DFT results

When triclinic Zr$_{2}$TaSe$_{5}$Te (#1) is calculated with rVV10, the density of states within about 0.4 eV of the Fermi level is 0.397 states/eV per atom. We ran WC on $\mathrm{Te_{i}}^{×}$ in tetragonal AgAl$_{2}$Te$_{4}$ (#111) (28-atom cell) and found that its density of states within about 0.4 eV of the Fermi level is 0.321 states/eV per atom. We ran r2SCAN on $\mathrm{P_{Se}}$ (next to 1 Ca and 3 Mo) in rhombohedral CaMo$_{6}$Se$_{8}$ (#148) (1 in 16) and found that its density of states within about 0.4 eV of the Fermi level is 0.411 states/eV per atom. We ran rev-vdW-DF2 on $\mathrm{C_{i}}^{×}$ in tetragonal SrMoNiP$_{2}$ (#119) (25-atom cell) and found that its density of states within about 0.4 eV of the Fermi level is 0.478 states/eV per atom.